Simulation summary

Formula, Symmetry, System, Theory, Remark, Result
Ba3Hf3Al2As2, P-4m2, -, PBEsol, doubtful: it includes the strain energy of another functional's geometry, formation energy 0.13 eV/atom
TaMoN2, P-6, -, PBE+rVV10L, -, theoretical band gap 0.00 eV
ordered Hf0.5Zr0.5GeO4, Pm, -, SevenNet-0 (machine-learned potential), without LO-TO splitting, highest optical phonon frequency at Γ 851 1/cm
Cs2MoNaF6, Fm-3m, +2.4% biaxial strain in the (111) plane, PBEsol, -, largest atomic spin magnetic moment 2.519 Bohr magnetons
LiFeAs, P4/nmm, no spin, PBEsol, -, "near-Fermi-level density of states (DOS, window half-width ≈ 0.4 eV) 0.636 states/eV per atom"
Co4Al3Fe, P4/mmm, -, EAM (force field), -, bulk elastic modulus 125 GPa
TiSiC2, P6_3mc, -3% uniaxial strain along [0001], PBE0, -, theoretical band gap 2.81 eV
Na2GeO3, Cmc21, at 20 GPa, r²SCAN, -, theoretical E_g (direct) 3.598 eV